Computed values

Sc3InAl2N6 [P-3m1], neutral In-on-Al antisite, 48-atom cell, from the pure elements by DFT (r2SCAN) → formation energy 3.36 eV
Sr6CuAg5Zn6 [P-62m] by hybrid DFT (HSE06) → computed VBM–CBM gap 0.00 eV
BaAu2O2 [I41/amd], neutral Ba vacancy defect, 30-atom cell, from the pure elements by hybrid DFT (HSE06) (remark: doubtful: it includes the strain energy of another functional's geometry) → formation energy 6.61 eV
Ca2HfPt7P3 [I-4m2], neutral Ca-on-Pt antisite (site 3 of 4), 26-atom cell by DFT (r2SCAN) (remark: doubtful: the result may have an error that comes from the set-up or the analysis) → average outward relaxation of the first-neighbor shell around the defect 0.208 Å
TaFePd14 [P4/mmm], In atom occupying a Pd lattice site (site 4 of 5), 1 in 28 by r2SCAN+rVV10 (remark: doubtful: it includes the strain energy of another functional's geometry) → ΔE_sub -0.67 eV
PbCd3Se4 [Pm] by MACE-MPA-0+D3(BJ) (machine-learned potential) → E_f -0.49 eV atom⁻¹
TlHClBr [Cm] by hybrid DFT (HSE06) (remark: doubtful: it includes the strain energy of another functional's geometry) → E_f -0.73 eV atom⁻¹
(110) LaUAs2 surface [P4/mmm], 5.9 Å film by DFT-PBEsol → net magnetic moment μ 0.72 μB per atom
La3FeAl2O9 [P-3m1] by hybrid DFT (HSE06) (remark: doubtful) → computed largest gap near E_F 3.606 eV
Hg3ZnSe2Te2 [R3m], neutral Hg-on-Se antisite (next to 1 Hg and 3 Zn), 32-atom cell by DFT-PBEsol → computed gap between the highest occupied and lowest unoccupied levels 0.198 eV
La5Ag2Sb [I4/mcm], Mg substituting for Ag, 1 in 8 by DFT (r2SCAN) → a 8.643 Å, lattice constant c 13.41 Å, average distance from the dopant site to its 9 nearest neighbors 3.328 Å, relative change in volume per atom 0.457 %
RhPd2In6 [P-3m1] by PET-MAD-S 1.6 (machine-learned potential) → bulk modulus B_0 88 GPa
Zr4CN3 [P4/mmm], Ge atom occupying a C lattice site, 1 in 4 by SevenNet-0 (machine-learned potential) → ΔE_sub 3.73 eV
SrIrCoO6 [P312] by PBEsol+DMFT → largest screened d-shell local moment in the paramagnetic phase 0.044 μ_B, max. instantaneous d moment 1.274 μ_B, mass enhancement m*/m 1.023
WTiMo2Te8 [P-6m2], I atom occupying a Te lattice site (site 1 of 4), 1 in 24 by r2SCAN+rVV10 → a 3.597 Å, lattice constant c 28.05 Å, average distance from the dopant site to its 3 nearest neighbors 2.768 Å, relative change in volume per atom -0.073 %
Mg2GeO4 (magnesium orthogermanate) [I41/amd], Ni atom occupying a Mg lattice site, 1 in 8 by MS-B86bl (remark: doubtful: it includes the strain energy of another functional's geometry) → ΔE_sub 3.64 eV
(110) CrMn2Al surface [P4/mmm], 8.0 Å film by DFT-PBEsol (remark: doubtful) → net magnetic moment μ 0.48 μB per atom
Ba2UCu2S5 [C2/m], neutral Cu vacancy defect, 30-atom cell by PBEsol+SOC (remark: doubtful: the moment doesn't fit the electron count, so bands are partly filled on this k-mesh) → total magnetization of the cell 3.924 μ_B, largest local magnetic moment (spin contribution) 1.375 μ_B, largest orbital moment magnitude on any atom 1.812 μ_B
PdAl3 [P21/m], Zn atom occupying an Al lattice site (3-fold site), 1 in 36 by DFT-PBEsol → density of states within about 0.4 eV of the Fermi energy 0.262 states/eV per atom
CsMnO6At [P312], neutral O vacancy defect, 27-atom cell, from the pure elements by DFT-PBEsol → formation energy -0.14 eV
Zr2Co2Cu [P4/mbm] by vdW-DF2 → computed VBM–CBM gap 0.00 eV
PtCoO2 [R-3m], Ge substituting for Co, 1 in 7 by DFT-PBEsol → density of states within about 0.4 eV of the Fermi energy 0.393 states/eV per atom
(100) HfVGe surface [P4/nmm], 11.0 Å film by r2SCAN+SOC → electron work function 4.18 eV
Li2AgMnCl6 [P1], neutral Mn-on-Li antisite (site 2 of 2), 30-atom cell by DFT-PBEsol → total magnetization of the cell 18 μ_B, largest local magnetic moment (spin contribution) 4.370 μ_B